Calculated properties

We ran r2SCAN on Fe3Pt3SbAs2 (P-62m) and found that its N(E) within ~0.4 eV of EF is 0.672 states/eV per atom, its spin polarization around the Fermi energy is -44.69 % and its maximum site-projected spin moment is 3.010 μB.
When an Au_Ni center in PtNiCuAl3 (R3m, #160) (on 1 of 4 sublattice sites) is calculated with r2SCAN+rVV10, the N(E) within ~0.4 eV of EF is 0.436 states/eV per atom.
When Co2RhAl3 (P-3m1, #164) is calculated with PBE (remark: doubtful), the N(E) within ~0.4 eV of EF is 0.405 states/eV per atom.
We ran PBE on Fe3Co2Ni (P4/mmm, #123) and found that its N(E) within ~0.4 eV of EF is 0.979 states/eV per atom, its spin polarization around the Fermi energy is -67.38 % and its maximum site-projected spin moment is 2.824 μB.